formula & space group & system & method & remark & result \\
\hline
fluorinated (-111) surface of monoclinic HfO₂ with 18.3 F atoms per nm² & - & surface F atom (bonded to 2 Hf; 0.3 Å below the adsorbate-free surface's top heavy atom; one of 2 alike) beside intact adsorbed AlCl3, surface coverage 0.76 nm⁻² & r2SCAN on r2SCAN+rVV10 geometries & the surface is metastable, as it has a lower form; a bond of the surface opens & ground-state Bader charge of F -0.72 e; Q_Bader of F (final state, incl. core-hole charge) 0.00 e; peak-to-peak variation of the initial-state fluorine 1s shift among like atoms 0.24 eV \\
gaseous MoF5(SH) & - & name: pentafluoro(sulfanyl)molybdenum & G0W0@ωB97X-D3(BJ)//ωB97X-D3(BJ) & not checked against measurements & binding energy of occupied level 13 counted down from the HOMO, degenerate levels counted once 23.7 eV; binding energy of occupied level 14 counted down from the HOMO, degenerate levels counted once 36.4 eV; binding energy of occupied level 15 counted down from the HOMO, degenerate levels counted once 37.3 eV \\
α-cristobalite SiO2(101) with 4.9 single silanols per nm² & - & band of the O-H stretch of hydrogen-bonded OH bonded to Hf (one mode per cell) at the reacting site before the step O-Hf(C5H5)(NMe2)(OH)* + H2O → O-Hf(C5H5)(OH)2* + HNMe2 (earlier: HfCp(NMe2)3 binds at O-H and loses NMe2 as HNMe2, then H2O replaces the grafted group's NMe2 with OH, releasing HNMe2), 1.6 nm² cell & r2SCAN+rVV10 & not checked against measurements & IR intensity per cell from the dynamic dipole normal to the surface 35 km/mol \\
TiSi₂ & No. 63 & niobium interstitial migration, b > c > a & RPBE on r2SCAN geometries & not checked against measurements & in-plane migration barrier, (010) plane 1.89 eV; migration energy for three-dimensional diffusion 3.06 eV; solution energy at the highest saddle point, relative to bulk Nb 5.92 eV; energy of the true interstitial relative to the lowest-energy configuration, in which it occupies a host site 0.70 eV; interstitial migration energy Em along a path that never takes a substitutional site 2.29 eV \\
MoSi2 & I4/mmm & Cl migration by the interstitial mechanism, on the way Cl takes a site of Si and pushes that atom out, in the fastest direction, within the (001) plane, under 1 bar each of HCl and H2, as if the solution stayed dilute and no compound formed & r2SCAN+rVV10 + harmonic transition-state theory on rescaled r2SCAN geometries and vibrations & not checked against measurements; one saddle of the network is mostly a move of host atoms, with an assumed prefactor & log₁₀ of the permeability Φ (atoms m⁻¹ s⁻¹) at 100 °C -122.8; log₁₀ of the permeability Φ (atoms m⁻¹ s⁻¹) at 400 °C -60.3; log₁₀ of the permeability Φ (atoms m⁻¹ s⁻¹) at 800 °C -31.2 \\
wz-GaN:Be,Hf with 25% Be and 25% Hf as percentages of all cation sites & - & zero stress, one Ga₂₄Be₁₂Hf₁₂N₄₈ SQS supercell, coherent switching path through the planar layered-hexagonal structure & DFT (r2SCAN) & the same calculation in r2SCAN+rVV10 missed its lab check; real films switch at far lower fields & intrinsic switching field from the maximum slope of the energy path, forward 23.6 MV/cm; intrinsic coercive field from max. dE/dP along the path, backward switching 20.3 MV/cm \\
β-Si₃N₄(0001) with surface densities of 6.0 NH₂/nm² and 6.0 NH/nm² & - & etch step (*N)2Si(OH)2 + H3PO4(g) → (*N)Si(OH)2(OPO(OH)2)···*NH (H3PO4 adding across the Si-N back bond; once the site has reacted with 1 H2O; the site also has a dative bond to *NH2), A = 1.50 nm² per surface cell & RPBE//r2SCAN+rVV10 & not checked against measurements; other bonds change too & ΔE_rxn (separated reactants → product, most favourable site found) -1.53 eV \\
initial TS of Ge–Si bond oxidation in Ge(SiH₃)₂(OH)–SiH₃ (SiGe cluster model) by ClO⁻ in aqueous solution & - & 3 further explicit waters, etchant at 1 mol/L, multistep oxidation; at this point: Si-O forms & ωB97M-V/SMD//B3LYP-D4 & - & bond order (Wiberg) of the Ge–Si linkage to the departing fragment 0.94; IAO atomic charge at the Ge centre 0.30 e; IAO charge on the leaving Si 0.46 e \\
a-InGaZnO (In:Ga:Zn = 1:3:2) & - & Ga atom (bonded to 4 O; 3.85 Å from the defect) at interstitial H (charge +1; as a hydroxyl; nearest metals Zn at 2.4 Å, In at 2.5 Å, Zn at 2.6 Å, Ga at 2.8 Å and Zn at 3.5 Å) & DFT (r2SCAN) & such values missed their lab check; a learned potential made the glass & ⁷¹Ga quadrupole coupling constant (C_Q) 20.3 MHz; EFG asymmetry parameter η 0.34 \\
the reaction CCHCHCHO* + O* → CCHCHCO* + OH* on Pt(111) & - & - & harmonic transition-state theory on RPBE//rev-vdW-DF2 & - & log10 of the forward rate coefficient in s⁻¹ per surface site at 200 °C, for unit coverages of the reactants 3.2; log10 of the forward rate coefficient in s⁻¹ per surface site at 300 °C, for unit coverages of the reactants 4.9; log10 of the forward rate coefficient in s⁻¹ per surface site at 400 °C, for unit coverages of the reactants 6.1; base-10 logarithm of the per-site reverse rate constant in s⁻¹ at 300 °C and unit coverages -3.7 \\
LiF(100) & - & reaction Li* + F* + Hacnac(g) → Li vacancy + Li(acnac)(g) + HF(g) (acnac = 4-iminopent-2-en-2-olate) at a top Li atom (originally bonded to 5 F), 1.18 nm² cell & RPBE//r2SCAN+rVV10 & r2SCAN+rVV10 missed its lab check on which materials etch & overall reaction energy per atom removed 2.99 eV \\
B interstitial defect near the interface between SiO₂ and the underlying Si₃N₄ & - & 1.1 Å into the amorphous Si3N4 from interface 2, bonded to 1 N + 2 O at charge +3, bonded to 1 N + 1 O + 1 Si at charge -1 & DFT (r2SCAN) & one site in one model; shallow levels aren't counted; includes a wider rearrangement of the stack; its rebonding leaves an atom further out short of a bond & energetically favored charge state with the Fermi level at the top of the valence band of amorphous Si₃N₄ 3 e; q at EF = E_CBM of amorphous Si₃N₄ -1 e \\
pristine Co(0001) & - & ordered monolayer of the thiol C12H10S (R-SH → RS* + ½ H2, R = biphenyl-4-yl), 2-molecule cell, 3.81 molecules/nm² & rev-vdW-DF2 & not checked against measurements & reaction energy per molecule relative to the uncoated surface and gas-phase molecules (negative = favorable) -2.36 eV; SAM formation energy per area vs the unfunctionalized surface and gas-phase precursor (favorable when negative) -9.0 eV/nm²; work function of the surface without the monolayer 5.23 eV \\
reaction Ti(C6H6)* → Ti(cyclo[CCHCHCHCHCH])* + H* on Si/Ti-terminated Ti5Si3(0001) & - & - & optB88-vdW//rev-vdW-DF2 & the same calculation in rev-vdW-DF2 missed its lab check; the program warned about an electronic state & forward activation barrier from the adsorbed reactant 0.79 eV \\
near-interface trivalent silicon (two N back bonds, one O back bond), Si₄O₅N₂ on Si(001) & - & 1.9 Å into the amorphous Si4O5N2 from interface 1, total charge 0, reaction: Si-H + H2S → Si-SH + H2 & hybrid DFT (HSE06) & one path at one site in one model; an end point may not be fully relaxed; the products have a lower arrangement; not checked against measurements & energy of the final state with respect to the neutral passivated site alone and a free H₂S molecule 0.44 eV \\
AlAs & No. 216 & Si_Al at the As core of the 90° Shockley partial dislocation, Burgers vector 1/6⟨112⟩, line along ⟨110⟩, glide plane (111), core structure: glide set, with the double-period reconstruction, one defect per 16.1 Å of line & DFT (r2SCAN) & - & distance between silicon and its closest atom in the bulk, charge +1 2.39 Å; Löwdin charge of Si in the bulk, charge state +1 0.41 e \\
ZnO(0001) (wurtzite, hydroxylated, 5.6 bridging OH/nm²) & - & C atom (in C6H18N3Zr; bonded to 3 H and N; one of 6 alike) of the adsorbed product of the step O-H* + Zr(NMe2)4 → O-Zr(NMe2)3* + HNMe2, surface coverage 0.92 nm⁻² & PBEsol ΔSCF on r2SCAN+rVV10 geometries & not checked against measurements; the slab has an unscreened polarization field; the product may have lower forms & C 1s chemical shift relative to C bonded to 3 H and N in gaseous tetrakis(dimethylamido)zirconium, averaged over 8 such atoms -2.26 eV \\
amorphous Ga-Zn-O with Ga:Zn = 1:1 & - & Zn atom (bonded to 4 O; 3.04 Å from the defect) at an O vacancy with one H 2.2 Å away (charge -1; as H on metal; the missing O was bonded to 2 Ga and 2 Zn; the metals nearest to the vacant site are Ga at 1.4 Å, Ga at 1.6 Å, Zn at 2.1 Å, Zn at 2.6 Å and Zn at 2.7 Å) & HSE06 on r2SCAN geometries & such values missed their lab check; a learned potential made the glass; metals trap two of the electrons & ⁶⁷Zn quadrupolar coupling constant C_Q 15.4 MHz \\
antipolar HfO₂ (orthorhombic, Pbca, No. 61) with site occupancies of 12.5% Gd (cation) and 6.25% F (anion) & - & unstressed, disorder represented by a single Hf₂₈Gd₄O₆₀F₄ quasirandom cell & DFT (r2SCAN) & not checked against measurements & smallest of the three pseudocubic lattice parameters 5.072 Å; intermediate axis length of the pseudocubic unit cell 5.132 Å; longest edge of the pseudocubic cell 5.269 Å \\
(CH₃)₃CNH₂* → CH₃C(CH₂)(CH₃)NH₂* + H* on Ru(0001) with 1.3 hfac ligands per nm² preadsorbed & - & 1.59 nm² cell, hfac: hexafluoroacetylacetonate & rev-vdW-DF2 & this method missed its lab check on clean surfaces' barriers; any barrier to entering the layer is left out & transition-state energy referenced to the vapour-phase reactant -1.56 eV \\
an O vacancy near the interface of amorphous Al2O3 on ZnO(11-20) & - & 5.3 Å into the amorphous Al2O3 from interface 2, at a site bonded to 3 Al & HISS & one site in one model; a nearby site is lower; a lower state of another sort isn't counted; not converged with the cell's size; a lower structure may be missing; the same calculation in HSE06 missed its lab check & defect effective U parameter centered on charge state +1 -2.02 eV \\
β-Ga₂O₃ & No. 12 & (Vac_Ga–Hf_Ga) defect complex, Ga sites: CN = 4 to O, d_avg = 1.84 Å, and CN = 4 to O, d_avg = 1.84 Å, M = 2 μB (q = +2), 1 μB (q = +1) & DFT (r2SCAN) & the spin is unsure; one charge is never the lowest (negative U); the pair isn't bound at some charges; one vibration describes it poorly; such values missed their lab check & effective vibrational quantum ħΩ at charge +2 along the generalized coordinate Q between charge states +2 and +1 17 meV; S (q = +1, from the q = +2 geometry) 70; effective vibrational quantum ħΩ at charge +1 along the generalized coordinate Q between charge states +2 and +1 29 meV \\
CH₃OH* dissociating to CH₃* + OH* on Rh(211) carrying 1.7 preadsorbed (EtCp) per square nanometre & - & lateral cell area: 1.78 nm² & harmonic transition-state theory on optB88-vdW//rev-vdW-DF2 & the same calculation in rev-vdW-DF2 missed its lab check on clean surfaces' barriers; a lower path, on which other bonds change too, may exist & log10 of the forward rate constant in s⁻¹ at 200 °C -2.3; log10 of the forward rate constant in s⁻¹ at 300 °C 0.4; log10 of the forward rate constant in s⁻¹ at 400 °C 2.3; base-10 logarithm of the per-site reverse rate constant in s⁻¹ at 300 °C and unit coverages -7.8; log10 of the reactive sticking coefficient at 300 °C, neglecting site blocking by the layer -8.8 \\
CO adsorption on AlN(10-10) bearing Al–NH₂ and N–H terminations, one per top atom & - & associative (non-dissociative) adsorption at 1.08 nm⁻² & r2SCAN+rVV10 & not checked against measurements & Ead (negative values indicate attraction to the surface) -0.17 eV \\